Formula	Space group	System	Functional	Remark	Result
Zr3As2	-	slab cut parallel to the (001) plane, thickness ~10 Å, Ta replacing the outermost Zr atoms	DFT (PBEsol)	-	electron work function 4.17 eV
alpha-Zn2SiO4	-	Sb at the Zn position (Sb_{Zn}) (site 2 of 2), 1 in every 12 substituted	TASK	-	total magnetic moment per cell 0.996 μ_B
tetragonal Pt4Cu5	#139	-	DFT (PBEsol)	-	volume 13.2 Å³/atom
tetragonal BaPd2P4	#139	(100) facet, 6.8 Å thick film	r2SCAN+rVV10	doubtful	electron work function 4.02 eV
monoclinic V3WCo4Ge4	#6	-	r2SCAN meta-GGA	-	density of states within about 0.4 eV of the Fermi energy 0.770 states/eV per atom; ΔE_mix vs. Pnma VCoGe and Pnma WCoGe -5.512 meV/atom
CaMgPO4F	C2/c	neutral F vacancy, 32-atom cell	TM	-	total magnetic moment per cell 1 μ_B; highest spin magnetic moment among all atomic sites 0.054 μ_B
tetragonal CrCo4	#87	(110) facet, 11.6 Å thick film	r2SCAN meta-GGA	doubtful	net magnetization 1.58 μB per atom
tetragonal Cs2SnCl4Br2	#139	(100) facet, 15.0 Å thick film	N12	-	calculated electronic band gap 2.31 eV
triclinic Hf3Zr4CN6	#1	neutral N vacancy (V_{N}) (site 1 of 6), 28-atom simulation cell	DFT (PBEsol)	-	density of states within about 0.4 eV of the Fermi energy 0.306 states/eV per atom
hexagonal LaPdSi	#194	-	PET-OMat-S (machine-learned potential)	-	bulk modulus B0 85 GPa
MoFePtNi	-	slab cut parallel to the (100) plane, thickness ~7 Å, Mn replacing the outermost Fe atoms	optPBE-vdW	doubtful	net magnetization 0.56 μB per atom
tetragonal YScInAl	#99	Hg at the In position (Hg_{In}), 1 in every 8 substituted	DFT (PBEsol)	-	density of states within about 0.4 eV of the Fermi energy 0.610 states/eV per atom